PET-OMAD-S (machine-learned potential) run on InAlN2 in Pmc21 finished: bulk elastic modulus = 161 GPa
rSCAN run on LaO2 in No. 136 (remark: doubtful: it includes the strain energy of another functional's geometry) finished: ΔE_f = -2.7 eV per atom
WC run on SnCd2SiP4 in No. 82 finished: m_h* (harmonic average over directions) = 0.257 m_0
rVV10 run on C5Br8F4N2O in No. 15 finished: ΔE_f = 0.0 eV per atom
RPA@PBEsol run on full-Heusler SnCo2V (remark: doubtful: it includes the strain energy of another functional's geometry) finished: ΔE_f = -0.1 eV per atom
DFT-r2SCAN run on Al4CuCo3 in No. 10 finished: shortest Co–neighbor distance in the first coordination shell = 2.395 angstrom, longest Co bond length in the first coordination shell = 2.919 angstrom
DFT-r2SCAN run on Pd2Pt5Cd in No. 139 finished: atomic volume = 16 Å³ per atom
PBEsol+SOC run on MnPt6Ni in P4/mmm finished: density of states within about 0.2 eV of the Fermi energy = 1.230 states/eV per atom, largest single-site spin moment (m_max) = 3.567 μ_B, largest orbital moment magnitude on any atom = 0.036 μ_B